According to GGA-PBE, RuNiAl2 (space group P4/mmm) (+3% biaxial strain in the (001) plane, other dimensions held) has a DOS within ~0.2 eV of E_F of 0.358 states/eV per atom, an average Fermi velocity of 5.198 10⁵ m/s, an E_strain of 26.54 meV atom⁻¹ and an average in-plane stress (σ_xx + σ_yy)/2 (tensile > 0) of 10.63 GPa.

At the GGA-PBEsol level, VSnS3Se (space group P3m1) shows a DOS within ~0.2 eV of E_F of 0.439 states/eV per atom, a spin polarization around the Fermi energy of 70.33 % and a largest local spin magnetic moment μ_spin of 1.142 μB.